Calculated properties

AgIn2I3 [Pnma], (102) surface by r2SCAN -> E_surf 0.1 J m⁻²
Hf2Sb3Sc3 (11-22) [P63/mcm, no. 193] by r2SCAN -> WF 3.6 eV
Pd2Cu3 [P4/mmm] by r2SCAN -> elastic shear modulus 49 GPa, E-modulus 133 GPa
BaCu2Te2 [Pnma, no. 62] by r2SCAN -> ε_elec from r2SCAN 10.45
La8O32V7W (100) [P1, no. 1] by r2SCAN (remark: may be polar) -> E_surf 0.6 J m⁻²
Mo4O3Zr9 [P63/mmc, no. 194] by r2SCAN -> enthalpy of formation -1.2 eV/atom
BiGaO3 [Pcca, no. 54] by r²SCAN+rVV10 -> m*_DOS,e 0.35 m_0, valence-band DOS effective mass 2.48 m_0, minimum interband spacing to the next-higher band over near-edge electron states 1.64 eV, m*e along the lightest axis 0.33 m_0, largest principal value of the conduction-band effective mass tensor 0.38 m_0, energy separation between the CBM and the opposite-spin conduction band edge 0.00 eV
Ag2MgSnTe4 [I-4] by an optimally tuned hybrid (PBE-based) -> tuned percentage of short-range HF exchange 32.3 %, quadratic spread of the Wannier function used to tune the functional 3.14 Å²
Cd2SnGeAs4 [I-4] by r²SCAN+rVV10 -> V/N 26 Å³/atom
In2Mo3O12 [Pbcn] by HSE06 -> calculated electronic band gap 5.5 eV
CdLi2SiTe4 [I-42m, no. 121] by r²SCAN+rVV10 -> crystal density 4.59 g/cm^3, signed distance to the hull of all other phases (positive above) 11 meV atom⁻¹, E_coh per atom 3.01 eV/atom
In2Rh3Y [P-3m1, no. 164] by r2SCAN -> calculated electronic band gap 0.0 eV
Cd2K2O3 [P21/c, no. 14] by r2SCAN -> enthalpy of formation -1.3 eV/atom
Hg2MgS3 [Imm2, no. 44], Cl-for-S substitution by a hydrogen-like model (on r²SCAN+rVV10's band mass) (remark: a hydrogen-like estimate) -> EC − ED 0.01 eV, trap depth of the deepest defect level, relative to the nearest band edge 0.01 eV
AgCu3 (001) [P4/nmm, no. 129] by r²SCAN+rVV10 -> E_surf 1.3 J m⁻²
AsCuIn2Te2 [I-4m2, no. 119] by HSE06+D3 -> total magnetic moment per atom 0.0 μB per atom